DFT results

When a Zn atom (neighbours O at 1.90, 2.00 and 2.00 Å; nearest metal Zn at 2.84 Å; 1.88 Å from the defect) at an O vacancy (charge +1; the missing O was bonded to 1 Ga and 3 Zn; nearest metals Zn at 1.7 Å, Zn at 1.9 Å, Zn at 2.2 Å, Zn at 2.9 Å and Ga at 2.9 Å) in amorphous indium gallium zinc oxide with an atomic ratio of In:Ga:Zn = 1:3:6 is calculated with LAK on r2SCAN geometries (remark: a learned potential made the glass; this form is never the stable one in HSE06), the atomic s spin population ρs in the PAW sphere is 0.021 electrons, the p-orbital spin population in the atom's PAW sphere is 0.025 electrons and the atomic d spin population ρd within the PAW radius is 0.012 electrons. We ran HSE06 on r2SCAN geometries on an O atom (neighbours Zn at 1.97 Å (which has 4 O), Zn at 1.99 Å (4 O), Zn at 2.00 Å (4 O), Zn at 2.06 Å (4 O); 2.39 Å from the defect) at interstitial H (charge 0; as H on metal; nearest metals Zn at 1.7 Å, Zn at 2.0 Å, Zn at 2.0 Å, Zn at 2.7 Å and Zn at 3.1 Å) in amorphous In-Zn-O with In:Zn = 1:3 (remark: a learned potential made the glass; the structure isn't a minimum in HSE06; this form is never the stable one in HSE06) and found that its atomic s spin population ρs in the PAW sphere is 0.005 electrons and its p-orbital spin population in the atom's PAW sphere is 0.075 electrons. When an O atom (neighbours Ga at 1.89 Å (which has 3 O), Zn at 1.99 Å (4 O), Zn at 2.02 Å (4 O), Zn at 2.11 Å (4 O); 3.04 Å from the defect) at an O vacancy (charge +1; the missing O was bonded to 1 In, 1 Ga and 1 Zn; nearest metals Ga at 1.8 Å, Zn at 2.1 Å, In at 2.4 Å, Zn at 3.3 Å and Zn at 3.8 Å) in amorphous indium gallium zinc oxide with an atomic ratio of In:Ga:Zn = 5:1:6 is calculated with LAK on r2SCAN geometries (remark: a learned potential made the glass; it may ionize in a larger cell; this form is never the stable one in HSE06), the atomic s spin population ρs in the PAW sphere is 0.007 electrons and the p-orbital spin population in the atom's PAW sphere is 0.060 electrons. We ran r2SCAN meta-GGA on an In atom (neighbours O at 2.12, 2.13, 2.15, 2.21 and 2.24 Å; nearest metal Ga at 3.05 Å; 2.33 Å from the defect) at an O vacancy (charge +1; the missing O was bonded to 2 In and 2 Ga; nearest metals Ga at 1.9 Å, In at 2.3 Å, Ga at 2.5 Å, In at 2.8 Å and In at 3.6 Å) in amorphous indium gallium zinc oxide with an atomic ratio of In:Ga:Zn = 2:3:1 (remark: a learned potential made the glass; it may ionize in a larger cell; this form is never the stable one in HSE06) and found that its atomic s spin population ρs in the PAW sphere is 0.011 electrons, its p-orbital spin population in the atom's PAW sphere is 0.008 electrons and its atomic d spin population ρd within the PAW radius is 0.005 electrons. We ran LAK on r2SCAN geometries on an In atom (neighbours O at 2.10, 2.11, 2.14, 2.19, 2.20 and 2.33 Å; nearest metal Ga at 3.01 Å; 4.39 Å from the defect) at interstitial H (charge 0; as H on metal; nearest metals Zn at 1.7 Å, Zn at 2.3 Å, Ga at 2.9 Å, Ga at 3.2 Å and Ga at 3.3 Å) in amorphous indium gallium zinc oxide with an atomic ratio of In:Ga:Zn = 3:2:1 (remark: a learned potential made the glass; the structure isn't a minimum in HSE06; this form is never the stable one in HSE06) and found that its atomic s spin population ρs in the PAW sphere is 0.001 electrons, its p-orbital spin population in the atom's PAW sphere is 0.002 electrons and its atomic d spin population ρd within the PAW radius is 0.002 electrons. When an In atom (neighbours O at 2.12, 2.12, 2.13, 2.14 and 2.22 Å; nearest metal Zn at 3.12 Å; 5.06 Å from the defect) at an O vacancy holding one H (charge 0; as H on metal; the missing O was bonded to 2 In, 1 Ga and 1 Zn; nearest metals In at 1.9 Å, In at 2.1 Å, Zn at 2.2 Å, Ga at 3.3 Å and Ga at 3.4 Å) in amorphous InGaZnO4 is calculated with HSE06 on r2SCAN geometries (remark: a learned potential made the glass; it may ionize in a larger cell; this form is never the stable one in HSE06), the atomic s spin population ρs in the PAW sphere is 0.003 electrons, the p-orbital spin population in the atom's PAW sphere is 0.000 electrons and the atomic d spin population ρd within the PAW radius is 0.000 electrons. We ran LAK on r2SCAN geometries on an In atom (neighbours O at 2.09, 2.11, 2.12, 2.13 and 2.32 Å; nearest metal Zn at 2.97 Å; 2.2 Å from the defect) at an O vacancy (charge +1; the missing O was bonded to 2 In, 1 Ga and 1 Zn; nearest metals Ga at 2.1 Å, In at 2.2 Å, In at 2.5 Å, Zn at 2.5 Å and In at 3.5 Å) in amorphous In-Ga-Zn oxide (In:Ga:Zn = 5:1:3) (remark: a learned potential made the glass; the structure isn't a minimum in HSE06; it may ionize in a larger cell; this form is never the stable one in HSE06) and found that its atomic s spin population ρs in the PAW sphere is 0.011 electrons, its p-orbital spin population in the atom's PAW sphere is 0.013 electrons and its atomic d spin population ρd within the PAW radius is 0.008 electrons. When a Ga atom (neighbours O at 1.80, 1.83, 1.88 and 1.89 Å; nearest metal Ga at 3.07 Å; 4.41 Å from the defect) at an O vacancy holding one H (charge 0; as H on metal; the missing O was bonded to 3 Ga; nearest metals Ga at 1.6 Å, Ga at 1.7 Å, Ga at 1.9 Å, Zn at 3.2 Å and Ga at 3.3 Å) in amorphous Ga-Zn-O with Ga:Zn = 5:1 is calculated with LAK on r2SCAN geometries (remark: a learned potential made the glass; this form is never the stable one in HSE06), the atomic s spin population ρs in the PAW sphere is 0.010 electrons, the p-orbital spin population in the atom's PAW sphere is 0.011 electrons and the atomic d spin population ρd within the PAW radius is 0.002 electrons. We ran HSE06 on r2SCAN geometries on an O atom (neighbours Ga at 1.88 Å (which has 4 O), Ga at 1.88 Å (3 O), Ga at 1.97 Å (5 O); 2.94 Å from the defect) at an O vacancy (charge +1; the missing O was bonded to 1 In and 2 Ga; nearest metals Ga at 1.8 Å, Ga at 2.0 Å, In at 2.1 Å, Ga at 3.6 Å and Ga at 3.6 Å) in amorphous In-Ga-O with In:Ga = 1:5 (remark: a learned potential made the glass; this form is never the stable one in HSE06) and found that its atomic s spin population ρs in the PAW sphere is 0.005 electrons and its p-orbital spin population in the atom's PAW sphere is 0.046 electrons. When a Ga atom (neighbours O at 1.81, 1.83 and 1.84 Å; nearest metal Ga at 3.16 Å; 1.81 Å from the defect) with the most spin in its sphere at an O vacancy (charge +1; the missing O was bonded to 1 Ga and 3 Zn; nearest metals Ga at 1.8 Å, Zn at 2.1 Å, Zn at 2.2 Å, Zn at 2.2 Å and In at 2.9 Å) in amorphous indium gallium zinc oxide with an atomic ratio of In:Ga:Zn = 1:1:2 is calculated with HSE06 on r2SCAN geometries (remark: a learned potential made the glass; it may ionize in a larger cell; this form is never the stable one in HSE06), the atomic s spin population ρs in the PAW sphere is 0.051 electrons, the p-orbital spin population in the atom's PAW sphere is 0.060 electrons and the atomic d spin population ρd within the PAW radius is 0.017 electrons. We ran r2SCAN meta-GGA on an O atom (neighbours Ga at 1.96 Å (which has 5 O), In at 2.18 Å (6 O), Zn at 2.29 Å (5 O); H at 0.990 Å; 0.99 Å from the defect) at an O vacancy holding two H (charge +1; as one H on metal and a hydroxyl; the missing O was bonded to 2 Ga and 2 Zn; nearest metals Zn at 1.7 Å, Ga at 1.9 Å, Ga at 2.3 Å, Zn at 2.5 Å and Ga at 3.4 Å) in amorphous indium gallium zinc oxide with an atomic ratio of In:Ga:Zn = 1:3:2 (remark: a learned potential made the glass; it may ionize in a larger cell; this form is never the stable one in HSE06) and found that its atomic s spin population ρs in the PAW sphere is 0.007 electrons and its p-orbital spin population in the atom's PAW sphere is 0.062 electrons. We ran r2SCAN meta-GGA on an O atom (neighbours In at 2.13 Å (which has 5 O), In at 2.14 Å (6 O), In at 2.18 Å (4 O), Zn at 2.23 Å (4 O); 2.82 Å from the defect) at an O vacancy (charge +1; the missing O was bonded to 3 In and 1 Zn; nearest metals In at 2.1 Å, In at 2.5 Å, Zn at 2.6 Å, In at 2.9 Å and Zn at 3.4 Å) in amorphous In-Zn oxide (In:Zn = 1:1) (remark: a learned potential made the glass; it may ionize in a larger cell; this form is never the stable one in HSE06) and found that its atomic s spin population ρs in the PAW sphere is 0.007 electrons and its p-orbital spin population in the atom's PAW sphere is 0.054 electrons. When an O atom (neighbours Ga at 1.85 Å (which has 3 O), Zn at 1.92 Å (4 O), In at 2.14 Å (6 O); 3.21 Å from the defect) at an O vacancy (charge +1; the missing O was bonded to 1 Ga and 2 Zn; nearest metals Zn at 1.8 Å, Ga at 1.9 Å, Zn at 2.3 Å, Zn at 3.5 Å and Zn at 3.6 Å) in amorphous indium gallium zinc oxide with an atomic ratio of In:Ga:Zn = 1:1:4 is calculated with r2SCAN meta-GGA (remark: a learned potential made the glass; this form is never the stable one in HSE06), the atomic s spin population ρs in the PAW sphere is 0.003 electrons and the p-orbital spin population in the atom's PAW sphere is 0.053 electrons. We ran HSE06 on r2SCAN geometries on an O atom (neighbours Zn at 2.00 Å (which has 4 O), Zn at 2.03 Å (5 O), Zn at 2.04 Å (4 O), In at 2.19 Å (5 O); 2.38 Å from the defect) with the most spin in its sphere at interstitial H (charge 0; as H on metal; nearest metals Zn at 1.7 Å, Zn at 1.8 Å, Zn at 2.5 Å, Zn at 3.1 Å and In at 3.3 Å) in amorphous In-Zn-O with In:Zn = 1:2 (remark: a learned potential made the glass; the structure isn't a minimum in HSE06; this form is never the stable one in HSE06) and found that its atomic s spin population ρs in the PAW sphere is 0.006 electrons and its p-orbital spin population in the atom's PAW sphere is 0.237 electrons. We ran HSE06 on r2SCAN geometries on a Ga atom (neighbours O at 1.78, 1.84 and 1.91 Å; nearest metal In at 3.01 Å; 2.72 Å from the defect) with the most spin in its sphere at an O vacancy (charge +1; the missing O was bonded to 2 In, 1 Ga and 1 Zn; nearest metals In at 2.4 Å, In at 2.4 Å, Zn at 2.5 Å, Ga at 2.7 Å and Ga at 3.2 Å) in amorphous indium gallium zinc oxide with an atomic ratio of In:Ga:Zn = 2:1:3 (remark: a learned potential made the glass; it may ionize in a larger cell; this form is never the stable one in HSE06) and found that its atomic s spin population ρs in the PAW sphere is 0.045 electrons, its p-orbital spin population in the atom's PAW sphere is 0.062 electrons and its atomic d spin population ρd within the PAW radius is 0.018 electrons. We ran r2SCAN meta-GGA on a Zn atom (neighbours O at 1.88, 1.99 and 2.38 Å; nearest metal Ga at 3.11 Å; 1.89 Å from the defect) with the most spin in its sphere at an O vacancy (charge +1; the missing O was bonded to 1 Ga and 3 Zn; nearest metals Zn at 1.9 Å, Zn at 2.0 Å, Zn at 2.1 Å, Ga at 2.1 Å and Ga at 3.2 Å) in amorphous Ga-Zn-O with Ga:Zn = 1:1 (remark: a learned potential made the glass; this form is never the stable one in HSE06) and found that its atomic s spin population ρs in the PAW sphere is 0.081 electrons, its p-orbital spin population in the atom's PAW sphere is 0.051 electrons and its atomic d spin population ρd within the PAW radius is 0.002 electrons. When an In atom (neighbours O at 2.07, 2.12, 2.15, 2.20 and 2.34 Å; nearest metal Ga at 2.93 Å; 2.23 Å from the defect) at an O vacancy (charge +1; the missing O was bonded to 3 In and 1 Ga; nearest metals In at 2.1 Å, In at 2.2 Å, In at 2.5 Å, Ga at 3.2 Å and Ga at 3.2 Å) in amorphous In-Ga oxide (In:Ga = 1:1) is calculated with HSE06 on r2SCAN geometries (remark: a learned potential made the glass; this form is never the stable one in HSE06), the atomic s spin population ρs in the PAW sphere is 0.030 electrons, the p-orbital spin population in the atom's PAW sphere is 0.021 electrons and the atomic d spin population ρd within the PAW radius is 0.007 electrons. We ran HSE06 on r2SCAN geometries on an O atom (neighbours Ga at 1.83 Å (which has 4 O), Zn at 1.93 Å (4 O), Zn at 2.00 Å (4 O); 2.56 Å from the defect) at interstitial H (charge 0; as H on metal; nearest metals Zn at 1.9 Å, Zn at 1.9 Å, Zn at 2.8 Å, Ga at 2.9 Å and Ga at 3.4 Å) in amorphous Ga-Zn-O with Ga:Zn = 1:2 (remark: a learned potential made the glass; the structure isn't a minimum in HSE06; this form is never the stable one in HSE06) and found that its atomic s spin population ρs in the PAW sphere is 0.001 electrons and its p-orbital spin population in the atom's PAW sphere is 0.038 electrons. We ran LAK on r2SCAN geometries on an H atom (nearest O at 0.988 and 2.83 Å; its O has Ga at 1.93 Å (which has 4 O), Ga at 1.94 Å (4 O)) at an O vacancy holding two H (charge +1; as one H on metal and a hydroxyl; the missing O was bonded to 3 Ga; nearest metals Ga at 1.9 Å, Ga at 1.9 Å, Ga at 2.5 Å, Ga at 3.3 Å and Ga at 3.5 Å) in amorphous-phase Ga2O3 (remark: a learned potential made the glass; this form is never the stable one in HSE06) and found that its atomic s spin population ρs in the PAW sphere is -0.002 electrons. When an O atom (neighbours Zn at 1.95 Å (which has 5 O), In at 2.09 Å (4 O), In at 2.21 Å (6 O); 2.86 Å from the defect) at an O vacancy (charge +1; the missing O was bonded to 3 In and 1 Zn; nearest metals In at 2.2 Å, In at 2.2 Å, Zn at 2.7 Å, In at 2.8 Å and Zn at 3.7 Å) in amorphous indium gallium zinc oxide with an atomic ratio of In:Ga:Zn = 10:1:1 is calculated with r2SCAN meta-GGA (remark: a learned potential made the glass; this form is never the stable one in HSE06), the atomic s spin population ρs in the PAW sphere is 0.008 electrons and the p-orbital spin population in the atom's PAW sphere is 0.097 electrons. We ran HSE06 on r2SCAN geometries on a Ga atom (neighbours O at 1.81, 1.84 and 1.95 Å; nearest metal Zn at 2.95 Å; 1.67 Å from the defect) with the most spin in its sphere at an O vacancy (charge +1; the missing O was bonded to 1 In, 2 Ga and 1 Zn; nearest metals Ga at 1.7 Å, Zn at 2.0 Å, Ga at 2.3 Å, In at 2.4 Å and Ga at 3.5 Å) in amorphous indium gallium zinc oxide with an atomic ratio of In:Ga:Zn = 1:4:1 (remark: a learned potential made the glass; this form is never the stable one in HSE06) and found that its atomic s spin population ρs in the PAW sphere is 0.094 electrons, its p-orbital spin population in the atom's PAW sphere is 0.111 electrons and its atomic d spin population ρd within the PAW radius is 0.011 electrons. When an In atom (neighbours O at 2.06, 2.15, 2.20, 2.22 and 2.52 Å; nearest metal Ga at 3.04 Å; 1.91 Å from the defect) with the most spin in its sphere at an O vacancy (charge +1; the missing O was bonded to 3 In and 1 Ga; nearest metals In at 1.9 Å, Ga at 2.2 Å, In at 2.7 Å, In at 3.4 Å and In at 3.6 Å) in amorphous indium gallium zinc oxide with an atomic ratio of In:Ga:Zn = 2:1:1 is calculated with r2SCAN meta-GGA (remark: a learned potential made the glass; this form is never the stable one in HSE06), the atomic s spin population ρs in the PAW sphere is 0.065 electrons, the p-orbital spin population in the atom's PAW sphere is 0.055 electrons and the atomic d spin population ρd within the PAW radius is 0.015 electrons. When an O atom (neighbours Zn at 2.02 Å (which has 4 O), Zn at 2.07 Å (4 O), In at 2.16 Å (4 O), In at 2.19 Å (5 O); 2.82 Å from the defect) at an O vacancy (charge +1; the missing O was bonded to 2 In and 2 Zn; nearest metals In at 2.0 Å, Zn at 2.2 Å, Zn at 2.6 Å, In at 3.2 Å and In at 3.5 Å) in amorphous indium gallium zinc oxide with an atomic ratio of In:Ga:Zn = 4:2:3 is calculated with r2SCAN meta-GGA (remark: a learned potential made the glass; it may ionize in a larger cell; this form is never the stable one in HSE06), the atomic s spin population ρs in the PAW sphere is 0.011 electrons and the p-orbital spin population in the atom's PAW sphere is 0.056 electrons. When an In atom (neighbours O at 2.07, 2.13, 2.21 and 2.22 Å; nearest metal Zn at 3.24 Å; 2.04 Å from the defect) with the most spin in its sphere at an O vacancy (charge +1; the missing O was bonded to 4 In; nearest metals In at 2.0 Å, In at 2.3 Å, In at 2.4 Å, In at 2.8 Å and Zn at 3.7 Å) in amorphous In-Zn oxide (In:Zn = 2:1) is calculated with LAK on r2SCAN geometries (remark: a learned potential made the glass; the structure isn't a minimum in HSE06; it may ionize in a larger cell; this form is never the stable one in HSE06), the atomic s spin population ρs in the PAW sphere is 0.138 electrons, the p-orbital spin population in the atom's PAW sphere is 0.103 electrons and the atomic d spin population ρd within the PAW radius is -0.003 electrons.